First-principles data

crystal & space group & case & method & remark & result \\
\hline
Mg1 Pt1 Sr1 & Pnma & r2SCAN structure, axes b < a < c & LAK & - & ballistic conductance per area (across the (111) plane) 0.352 ×10¹⁵ S/m² \\
Ga dangling bond back-bonded to three N atoms near the interface of SiO$_2$ on the polar faces of GaN & - & 0.7 Å into the GaN from interface 1, the Ga face, (0001), of GaN against SiO2, total charge +1, reaction: Ga-H + H on an anion → bare Ga + H2 & r2SCAN & one path at one site in one model; not checked against measurements & energy of the initial state relative to the neutral dangling bond alone, H2 in the gas and a hole at the valence edge of GaN -2.84 eV; energy of the transition state relative to the neutral dangling bond alone, H2 in the gas and a hole at the valence edge of GaN -2.37 eV \\
bimolecular oxidative-addition reaction between Ru(CO)$_3$(g) and CH$_4$(g) producing RuH(CH$_3$)(CO)$_3$(g) & - & - & PBE0-D3(BJ)//ωB97X-D3(BJ) & the same calculation in ωB97M-V missed its lab check on transition metals' reaction enthalpies & reaction enthalpy at 298 K -56.5 kJ/mol \\
subsurface O_i in Rh(100) & - & the most weakly bound atom of an adsorbed layer of 10.4 O atoms/nm² (6 per cell), with the others left on the surface, most stable site up to 2.15 Å deep & rev-vdW-DF2 & the layer reconstructs the surface, and other reconstructions may be lower & vibrational frequency of O in the fixed host (lowest of three modes) 321 cm⁻¹; vibrational frequency of O in the fixed host (middle of three modes) 465 cm⁻¹; vibrational frequency of O in the fixed host (highest of three modes) 547 cm⁻¹ \\
the reaction 2 NH2* → NH3* + NH* on Mo/N-terminated β-Mo2N(001) & - & - & r2SCAN+rVV10//rev-vdW-DF2 & the same calculation in rev-vdW-DF2 missed its lab check; the barrier may be too low, as DFT didn't follow the whole path & activation barrier from the separately adsorbed reactants 0.73 eV \\
gas-phase reaction SiEt2 → SiEt + Et & - & - & a collision-limit estimate on PBE0-D3(BJ) & not checked against measurements & log10 of an upper bound on the high-pressure rate constant in s⁻¹ (200 °C) -11.4; log10 of an upper bound on the high-pressure rate constant in s⁻¹ (300 °C) -6.0; log10 of an upper bound on the high-pressure rate constant in s⁻¹ (400 °C) -2.2 \\
Mo1 Si2 & I4/mmm & C11b structure, under a constant hydrostatic pressure of 4 GPa, in tension along [100], other stresses relaxed, stress and strain counted from the hydrostatic state & r2SCAN & - & true tensile stress (at 1% tensile strain) 3.95 GPa; true tensile stress (at 2.5% tensile strain) 9.51 GPa; true tensile stress (at 5% tensile strain) 18.0 GPa; true tensile stress (at 7.5% tensile strain) 25.4 GPa; true tensile stress (at 10% tensile strain) 31.8 GPa; true tensile stress (at 12.5% tensile strain) 37.2 GPa \\
hexagonal GaN & - & gallium monovacancy (VGa), net spin 3 μB at charge 0 and 2 μB at charge -1 & DD-r2SCAN & the spin is unsure; such values missed their lab check & emission width at 0 K (hole capture at charge -1) 0.34 eV \\
Al2 Au1 & Fm-3m & Cl bound to the Al vacancy, Cl next to 4 Au and 6 Al, including the vacancy's formation, Cl taken from HCl with release of H2, removed Al referred to the pure element & r2SCAN & not checked against measurements & solution energy (without zero-point energy) 2.87 eV; solution energy (with zero-point energy) 2.85 eV \\
Si2H6 adsorbed on bare Si(100), with buckled dimers (p(2×2)) & - & coverage 0.85 per nm², intact & RPBE-D3//r2SCAN+rVV10 & the same calculation in r2SCAN+rVV10 missed its lab check; at best metastable, as a reacted form is lower in r2SCAN+rVV10 & adsorption energy (negative if bound) -0.47 eV \\
amorphous SiO2 with 4.1 OH per nm², carrying the product of O-H* + Mo(NMe2)4 → O-Mo(NMe2)3* + HNMe2 & - & reaction Mo(NMe2)3* + H2 → MoH(NMe2)2* + HNMe2, 1.45 nm² cell & r2SCAN+rVV10 & a structure isn't fully relaxed; one patch of a glass that a learned potential made; the slab has a lower form & length of the new Mo-H bond in the product 1.70 Å \\
Co(CO)$_3$(NO) precursor or reactant on an unpassivated α-Al$_2$O$_3$(0001) surface & - & coverage 0.73 per nm², intact & RPBE-D3//r2SCAN+rVV10 & not checked against measurements; a bond of the surface opens & adsorption energy (negative if bound) -0.70 eV \\
reaction Ta(N(CH3)2)* + H* → Ta* + HN(CH3)2* on N-terminated ε-TaN(10-11) & - & - & rev-vdW-DF2 & this method puts whole depositions too far uphill & reaction energy (each species adsorbed separately) 1.26 eV \\
clean (100) surface of TiN & - & reaction Mo(cht)(CO)3 → C10H7MoO3* + H* (by C-H scission, on the surface's metal atoms; Mo(cht)(CO)3 = tricarbonyl(cycloheptatriene)molybdenum) at a full inhibitor layer of butylphosphonic acid (bound by BuPO3H2 → PC4H10O3* + ½ H2; 5.6 per nm²), less one molecule per cell,, 1.78 nm² cell, gas at 10 Pa & transition-state theory on optB88-vdW//r2SCAN+rVV10 & not checked against measurements; from a constrained structure, not a true saddle; its electronic state is in doubt; with estimated vibrations & log10 of the rate constant of the reaction from the adsorbed state in s⁻¹ (250 °C) -31.0 \\
RuSi & Pm-3m & interstitial Cl & r2SCAN & not checked against measurements; may not be converged with the cell's size & formation energy relative to that of Cl's most stable site (extreme Ru-rich limit, where a native defect costs no energy) 4.79 eV; formation energy relative to that of Cl's most stable site (extreme Si-rich limit, where a native defect costs no energy) 4.47 eV; formation energy relative to that of Cl's most stable site (chemical potentials midway between their two extremes) 4.42 eV \\
sixth transition state in the aqueous cleavage of the Si-N bond of Si(NH2)3-NHSiH3 (a cluster model of silicon nitride) by HF with H3PO4 & - & 3 further explicit waters, etchant at 1 mol/L, its parts already together, associative path; at this point: Si-N breaks & ωB97M-V/SMD//B3LYP-D4 & - & Si-N Wiberg bond order (bond to the leaving group) 0.04; intrinsic atomic orbital charge on the central Si 1.87 e; intrinsic atomic orbital charge on the leaving N -1.03 e \\
the gas-phase dissociative electron attachment e⁻ + PdOCl → PdCl + O⁻ & - & - & CCSD(T)//ωB97X-D3(BJ) & not checked against measurements & thermochemical threshold energy at 0 K 1.18 eV \\
the reaction Al(CH3)2Cl2* + Ir(CO)3* → Ir(CH3)(CO)3* + Al(CH3)Cl2* on Al/Ir-terminated IrAl(110) & - & - & optB88-vdW//rev-vdW-DF2 & this method puts whole depositions too far uphill & reaction energy (each species adsorbed separately) -0.75 eV \\
amorphous indium gallium zinc oxide with an atomic ratio of In:Ga:Zn = 5:1:3 & - & O atom (bonded to 3 In; to 4 In without the defect; 2.39 Å from the defect) at an O vacancy holding one H (charge +1; as H on metal; the missing O was bonded to 3 In and 1 Zn; nearest metals In at 1.9 Å, In at 2.5 Å, In at 2.5 Å, Zn at 2.6 Å and In at 3.3 Å) & r2SCAN & not checked against measurements; a learned potential made the glass; includes a lasting rearrangement of the glass; without the cell's charged background, about 0.2 eV higher per unit of positive charge; with the core hole its sign may differ & initial-state O 1s binding-energy shift (relative to its element's mean in the defect-free film) -0.80 eV; initial-state O 1s binding-energy shift (relative to the same atom without the defect) -0.19 eV \\
uncovered (110) face of molybdenum & - & C atom (in C6H5S; bonded to 2 C and S, and to Mo of the surface) of reacted PhSH (split into C6H5S (on Mo) and H (on Mo)), coverage 0.89 per nm² & r2SCAN ΔSCF on r2SCAN+rVV10 geometries & its lab check passed, but had no case like this; other products may be lower & core-level C 1s binding energy (from the Fermi level, calibrated to one measured line) 284.50 eV \\
isolated neutral Ne–Re atom pair & - & lowest electronic state found, classical scattering by the repulsive part of the potential, by centre-of-mass energy & scalar-relativistic ωB97M-V & not checked against measurements & momentum-transfer cross section (at 100 eV) 3.34 Å²; momentum-transfer cross section (at 300 eV) 1.98 Å²; momentum-transfer cross section (at 1000 eV) 1.04 Å²; momentum-transfer cross section (at 3000 eV) 0.520 Å² \\
reaction 5/2 [AlCl3]2(g) + TiF4(g) + 7/2 H2(g) → TiAl(s) + 4 AlCl2F(g) + 7 HCl(g) & - & - & ωB97M-V with measured sublimation enthalpies and rev-vdW-DF2's formation energy of the solid & this method missed its lab check & reaction enthalpy at 298 K 9.59 eV \\
Co(CH$_2$CHCH$_2$)(CO)* fragmentation step giving Co(CH$_2$CHCH$_2$)* + CO* on a CoAl(110) slab with an Al/Co mixed termination & - & - & RPBE//rev-vdW-DF2 & this method puts whole depositions too far uphill; the program warned about an electronic state & reaction energy (each species adsorbed separately) -1.04 eV \\
(001) superlattice composed of the perovskites SrTiO$_3$ and CaTiO$_3$ & - & 1 and 1 cation planes in turn, stress-free, space group Pmc21, pseudocubic axes a ≤ b, single domain at 0 K and fixed strain & PBEsol & the same calculation in r2SCAN+rVV10 missed its lab check; the cell is polar, so this may be a frozen ferroelectric's response; omits the quantum motion that keeps real SrTiO3 non-polar & permittivity between fields of ±1 MV/cm (normal to the layers) 201; polarization induced by 1 MV/cm (normal to the layers) 17.69 μC/cm²; energy density stored at 1 MV/cm (normal to the layers) 6.26 J/cm³ \\